First-principles data

rev-vdW-DF2 gives HfPtS<sub>3</sub>Te in P3m1, #156 (+4.5% uniaxial strain along [0001], other dimensions held) an energy at which optical absorption first reaches 10 per micrometre of 1.230 eV, a reflectivity at 589 nm of 38.73 %, a refractive index at 589 nm of 3.750, an extinction coefficient κ (λ = 589 nm) of 1.385, a refractive index at 193 nm of 1.905 and an extinction coefficient κ (λ = 193 nm) of 1.904.
r²SCAN gives LaSn<sub>2</sub>TaO<sub>6</sub> in Fm-3m, #225 an energy at which optical absorption first reaches 10 per micrometre of 2.855 eV, a reflectivity at 589 nm of 25.07 %, a refractive index at 589 nm of 2.991, a refractive index at 193 nm of 1.450 and an extinction coefficient κ (λ = 193 nm) of 1.664.
SCAN+rVV10 predicts that ordered Mg<sub>0.5</sub>Zn<sub>0.5</sub>S<sub>0.75</sub>Se<sub>0.25</sub> in R3m, #160 has an energy at which optical absorption first reaches 10 per micrometre of 4.087 eV, a reflectivity at 589 nm of 16.39 %, a refractive index at 589 nm of 2.361, an extinction coefficient κ (λ = 589 nm) of 0.000, a refractive index at 193 nm of 2.418 and an extinction coefficient κ (λ = 193 nm) of 1.720.
r²SCAN predicts that chalcopyrite CuGaSe<sub>2</sub> (+0.8% biaxial strain in the (110) plane) has an energy at which optical absorption first reaches 10 per micrometre of 1.808 eV, a reflectivity at 589 nm of 34.76 %, a refractive index at 589 nm of 3.458, an extinction coefficient κ (λ = 589 nm) of 1.152, a refractive index at 193 nm of 2.055 and an extinction coefficient κ (λ = 193 nm) of 1.873. In the lab, unstrained CuGaSe2 (chalcopyrite, I-42d) shows a refractive index of 2.72.
HSE06 predicts that Pb<sub>3</sub>GeS<sub>2</sub>Se<sub>2</sub> in Cmmm, #65 has an energy at which optical absorption first reaches 10 per micrometre of 1.625 eV, a reflectivity at 589 nm of 49.44 %, a refractive index at 589 nm of 5.327, an extinction coefficient κ (λ = 589 nm) of 1.453, a refractive index at 193 nm of 0.784 and an extinction coefficient κ (λ = 193 nm) of 1.733.
PBEsol gives Ag<sub>2</sub>YGaGeO<sub>6</sub> in C2, #5 (on the lattice of Ag2InGaGeO6) an energy at which optical absorption first reaches 10 per micrometre of 3.753 eV, a reflectivity at 589 nm of 15.15 %, a refractive index at 589 nm of 2.274, an extinction coefficient κ (λ = 589 nm) of 0.009, a refractive index at 193 nm of 1.850 and an extinction coefficient κ (λ = 193 nm) of 1.028.
MN15 gives KGaC<sub>2</sub>O<sub>6</sub> in R-3, #148 an energy at which optical absorption first reaches 10 per micrometre of 9.216 eV, a reflectivity at 589 nm of 4.413 %, a refractive index at 589 nm of 1.532, an extinction coefficient κ (λ = 589 nm) of 0.000, a refractive index at 193 nm of 1.625 and an extinction coefficient κ (λ = 193 nm) of 0.000.
DD-PBE0 gives TlRbSn<sub>2</sub>O<sub>3</sub> in R-3m, #166 (on the lattice of CsRbSn2O3) an energy at which optical absorption first reaches 10 per micrometre of 2.423 eV, a reflectivity at 589 nm of 21.56 %, a refractive index at 589 nm of 2.734, an extinction coefficient κ (λ = 589 nm) of 0.000, a refractive index at 193 nm of 1.580 and an extinction coefficient κ (λ = 193 nm) of 1.130.
HSE06 predicts that Cs<sub>3</sub>ScF<sub>6</sub> in Fm-3m, #225 (on the lattice of Rb3ScF6) has an energy at which optical absorption first reaches 10 per micrometre of 9.717 eV, a reflectivity at 589 nm of 4.123 %, a refractive index at 589 nm of 1.510, an extinction coefficient κ (λ = 589 nm) of 0.000, a refractive index at 193 nm of 1.609 and an extinction coefficient κ (λ = 193 nm) of 0.000.
r²SCAN gives LaNa<sub>3</sub>Te<sub>3</sub> in R-3, #148 an energy at which optical absorption first reaches 10 per micrometre of 2.969 eV, a reflectivity at 589 nm of 19.85 %, a refractive index at 589 nm of 2.607, an extinction coefficient κ (λ = 589 nm) of 0.000, a refractive index at 193 nm of 1.318 and an extinction coefficient κ (λ = 193 nm) of 1.602.
TASK gives ordered AlAs<sub>0.875</sub>Sb<sub>0.125</sub> in R3, #146 an energy at which optical absorption first reaches 10 per micrometre of 2.619 eV, a reflectivity at 589 nm of 31.08 %, a refractive index at 589 nm of 3.518, an extinction coefficient κ (λ = 589 nm) of 0.073, a refractive index at 193 nm of 1.547 and an extinction coefficient κ (λ = 193 nm) of 2.947.
MN15-L predicts that Zn3Se2Te in I-4m2 (+3% uniaxial strain along [100]) has an energy at which optical absorption first reaches 10 per micrometre of 3.104 eV, a reflectivity at 589 nm of 23.44 %, a refractive index at 589 nm of 2.867, an extinction coefficient κ (λ = 589 nm) of 0.158, a refractive index at 193 nm of 1.894 and an extinction coefficient κ (λ = 193 nm) of 2.246.